Q: What does harmonic transition-state theory on optB88-vdW//rev-vdW-DF2 give for the decomposition of chemisorbed or physisorbed Al(C2H5)2Cl to surface-bound Al(C2H5)2 and Cl on Al/Co-terminated CoAl(110) (remark: the same calculation in rev-vdW-DF2 missed its lab check on barriers)?
A: The log10(k1/s⁻¹), forward step, T = 200 °C is 12.3, the log10(k1/s⁻¹), forward step, T = 300 °C is 12.4, the log10(k1/s⁻¹), forward step, T = 400 °C is 12.5, the 300 °C reverse rate constant per site at unit coverages, log10(k/s⁻¹) is 11.4 and the base-10 logarithm of the reactive sticking coefficient at 300 °C is 0.0.

Q: What does rev-vdW-DF2 give for the decomposition of adsorbed Al(CH3CH(CH2)CH3)I2 to adsorbed AlI2 and CH3CH(CH2)CH3 on aluminum-terminated Al3Ti(110)?
A: The r(Al···C) of the scissile bond in the transition structure is 2.20 Å, the ν_imag of the transition state (magnitude, slab frozen) is 28 cm⁻¹, the transition-state net Bader charge of the adsorbate is -1.20 e and the ZPE(TS) − ZPE(reactant state) is -0.03 eV.

Q: What does PBE0-D3(BJ) on r²SCAN+rVV10 geometries give for the reaction Si-CH3 + H2S → Si-SH + CH4 of one molecule with one Si-CH3 bond in non-crystalline SiCN hydrogenated to 39 at.% H (cell formula Si36N22C28H54) (one site picked for a low-lying TS, d(Si–C) = 1.87 Å, attacked Si bound to 1 N + 3 C, leaving C to 3 H + 1 Si, ∠Si–C–X = 111°, 111°, 112°) (remark: barely checked against measurements; the glass is a bond-switching model; probably about 0.2 eV too low, to judge by coupled cluster on molecules; the highest of 2 saddles; a higher saddle may lie on the way)?
A: The ΔE‡ (relative to the separated gas molecule and glass) is 1.32 eV and the activation energy Ea from the lowest-energy pre-reaction state at the bond is 1.67 eV.

Q: What does r²SCAN give for substitutional palladium on the silicon site in 4H-SiC (at a hexagonal (h) Si lattice site, total spin moment 1 μB in the +1 charge state and 2 μB in the 0 charge state) (remark: such values missed their lab check)?
A: The energy released on relaxing charge state +1 from the equilibrium geometry of charge state 0 to its own is 0.24 eV, the Huang–Rhys factor in charge state +1, starting from the geometry of charge state 0 is 3.7, the effective vibrational energy ħΩ of the charge +1 state along the +1/0 configuration coordinate is 51 meV, the energy released on relaxing charge state 0 from the equilibrium geometry of charge state +1 to its own is 0.25 eV, the Huang–Rhys factor in charge state 0, starting from the geometry of charge state +1 is 3.7 and the effective vibrational energy ħΩ of the charge 0 state along the +1/0 configuration coordinate is 55 meV.

Task: estimate the r²SCAN+rVV10 result for a free-standing Hf0.5Zr0.5O2 slab (parent phase: monoclinic P21/c, orientation: (-111), cation layers: 6) (Hf and Zr in alternate planes, bare, doped with 1 Si for Hf per 44 Å² cell, dopants in the middle layers) (remark: not checked against measurements; the k-mesh can miss a band edge).
Answer: ionisation energy I measured to the upper of the slab's two vacuum levels 6.84 eV, E_vac − E_VBM at the surface with the lower E_vac 6.39 eV, E_vac − E_CBM at the surface with the higher vacuum level 3.25 eV, electron affinity Eea of the termination with the lower vacuum energy 2.79 eV and calculated electronic band gap (counting any surface states) 3.60 eV

Task: estimate the HSE06 ΔSCF on r²SCAN geometries result for a vacancy–vacancy defect pair (V_O–V_In) in bixbyite In2O3 (charge -1, on the In site with 6 O at 2.13 to 2.23 Å, atom: In with 5 O at 2.10 to 2.14 Å, 2.4 Å from the defect) (remark: such values missed their lab check, which had only other elements).
Answer: In 3d XPS chemical shift vs. the equivalent site in the defect-free crystal 0.42 eV and In 3d core-level binding energy shift relative to the average over In sites in the perfect crystal 0.38 eV

Q: What does r²SCAN give for polar Pca2₁ ZrO2 with cation-site Ga and anion-site F fractions of 12.5% and 6.25% respectively (fully relaxed, one Zr28Ga4O60F4 special quasirandom structure (SQS), single-domain, x_1 along the long axis and x_3 along P, with P referenced to fluorite) (remark: not checked against measurements)?
A: The piezoelectric stress constant e31 is -2.21 C/m², the piezoelectric stress constant e32 is -2.02 C/m², the piezoelectric stress constant e15 is -0.18 C/m² and the piezoelectric stress constant e24 is 0.83 C/m².

Task: estimate the r²SCAN + a Boltzmann size-effect model result for Cu1 In1 Pt2 (space group P4/mmm) (single-crystalline, (101) top surface, I ∥ [010], specularity parameter p = 0 at all surfaces) (remark: not checked against measurements; its bulk resistivity comes from a calculation that missed its lab check).
Answer: 295 K resistivity of a square nanowire, 5 nm × 5 nm cross-section 42.2 micro-ohm cm, 295 K resistivity of a square nanowire, 10 nm × 10 nm cross-section 26.3 micro-ohm cm and 295 K resistivity of a square nanowire, 20 nm × 20 nm cross-section 17.8 micro-ohm cm

Task: estimate the transition-state theory on RPBE with r²SCAN+rVV10's prefactor result for a single Mo adatom on two layers of pseudomorphic Cu on Ir(111) (remark: not checked against measurements; the adatom is metastable, as it's lower once it enters or rearranges the surface; functionals disagree on its spin; the added element's arrangement is assumed; only a scale, as the barrier is under 3 kT).
Answer: hopping rate per path in the easiest direction at 25 °C 2.7e+12 s⁻¹, hopping rate per path in the easiest direction at 100 °C 2.9e+12 s⁻¹, hopping rate per path in the easiest direction at 250 °C 3.1e+12 s⁻¹ and hopping rate per path in the easiest direction at 400 °C 3.2e+12 s⁻¹

Task: estimate the r²SCAN result for Sn_Ga+F near the a-SiO2/a-InGaZnO4 interface (model 2) (depth in a-InGaZnO4 = 2.5 Å, relative to interface 1) (remark: one site in one model; includes a wider rearrangement of the stack; not checked against measurements).
Answer: Eb(F) at constant q = +1 (vs. free F atom, Eb > 0 means bound) -0.51 eV, binding energy of F relative to a free F atom (positive if bound), Fermi level at the VBM of amorphous InGaZnO4 2.16 eV, binding energy with respect to atomic F (positive = exothermic binding) at EF = EV + Eg/2 of amorphous InGaZnO4 2.91 eV and binding energy of F relative to a free F atom (positive if bound), Fermi level at the CBM of amorphous InGaZnO4 3.67 eV

Task: estimate the LAK on r²SCAN geometries result for an O atom (bonded to 4 Zn; 3.39 Å from the defect) at an O vacancy holding two H (charge +2; as one H on metal and a hydroxyl; the missing O was bonded to 2 In and 2 Zn; nearest metals Zn at 2.0 Å, In at 2.1 Å, In at 2.6 Å, Zn at 3.0 Å and Zn at 3.0 Å) in amorphous indium zinc oxide with an atomic In:Zn ratio of 1:2 (remark: such values missed their lab check; a learned potential made the glass).
Answer: ¹⁷O quadrupolar coupling constant C_Q 2.87 MHz

Q: What does transition-state theory on HSE06-D3(BJ)//r²SCAN+rVV10 give for the reaction Ru(C6H6)(chd) → RuC12H14(H)* (in which its Ru-C bond parts, with what it took from the surface in brackets; Ru(C6H6)(chd) = (benzene)(1,3-cyclohexadiene)ruthenium) on 2×1-reconstructed Si(100) with both atoms of each dimer terminated by one H apiece (supercell area 1.18 nm², p_gas = 10 Pa) (remark: r2SCAN+rVV10 missed its lab check on sticking probabilities; a lower path may exist; the product can fall back, so it assumes a further step that takes 1 s; with estimated vibrations)?
A: The log₁₀ of the net reaction rate per surface site (s⁻¹) at 150 °C, side reactions ignored is -10.3, the log₁₀ of the net reaction rate per surface site (s⁻¹) at 250 °C, side reactions ignored is -10.5, the log₁₀ of the net reaction rate per surface site (s⁻¹) at 350 °C, side reactions ignored is -11.2 and the log₁₀ of the net reaction rate per surface site (s⁻¹) at 450 °C, side reactions ignored is -11.7.

Q: What does RPBE on r²SCAN geometries give for vacancy-mediated migration of lanthanum in Si2 W1 (space group I4/mmm) (replacing silicon, paired with a vacancy on the Si sublattice, rich limits from elemental solids or vacancy formation energy falling to zero, secondary compounds ignored) (remark: the same calculation in r2SCAN missed its lab check; may not be converged with the cell's size; an upper bound; diffusion in real samples may be far faster)?
A: The diffusion activation energy at the equilibrium vacancy concentration under W-rich conditions is 0.91 eV and the diffusion activation energy at the equilibrium vacancy concentration under Si-rich conditions is 1.36 eV.

Q: What does HSE06 on r²SCAN geometries give for a Zn atom (bonded to 4 O at 1.92 to 2.05 Å) (the lower in coupling of 2 such) in amorphous indium zinc oxide with an atomic In:Zn ratio of 1:1 (defect-free, melt-quenched sample 2) (remark: such values missed their lab check; a learned potential made the glass)?
A: The C_Q(⁶⁷Zn) is -22.7 MHz.

Task: estimate the r²SCAN result for Nb (space group Im-3m) (pure shear stress on the (123) plane in the [-1-11] direction) (remark: the structure may change to another form before the highest stress).
Answer: lowest Christoffel eigenvalue ρv² over all propagation directions at 21% shear strain 0.4 GPa

Task: estimate the r²SCAN result for Hf0.5Zr0.5O2 (polar orthorhombic Pca2₁) doped with Sr on 6.25% of the cation sublattice and charge-balanced by vacancies on 3.12% of O sites (biaxially strained (+2%) (111) film, one Hf15Zr15Sr2O62 special quasi-random supercell, monodomain state, direction 1 the long axis and direction 3 the polar axis, with P measured from fluorite) (remark: not checked against measurements; the polar phase is strongly distorted).
Answer: d33,f along the film normal 1.47 pm/V